Calculated properties

Formula; System; Theory; Remark; Oxygen-17 quadrupolar coupling C_Q [MHz]
amorphous In-Ga oxide (In:Ga = 3:1); "O atom (bonded to 1 In and 2 Ga; 2.56 Å from the defect) at an O vacancy (charge 0; the missing O was bonded to 2 In and 2 Ga; nearest metals Ga at 1.7 Å, In at 2.3 Å, Ga at 2.4 Å, In at 2.5 Å and Ga at 3.5 Å)"; HSE06 on r2SCAN geometries; "such values missed their lab check; a learned potential made the glass; the structure isn't a minimum in HSE06; it may ionize in a larger cell; the sign means little, as η is near 1"; -5.01